crystal, method, remark, adsorption energy relative to the free atom (negative = bound) [eV]
lone copper adatom on a pseudomorphic Ni monolayer film on Ru(0001), GGA-PBEsol, the same calculation in r2SCAN+rVV10 missed its lab check on metal adatoms; the added element's arrangement is assumed, -3.411
Cu self-adatom on Cu(111) with 25 at.% Ru in the outermost layer, RPBE, the same calculation in r2SCAN+rVV10 missed its lab check on metal adatoms; the slab's magnetism may be an artefact; the added element's arrangement is assumed, -2.446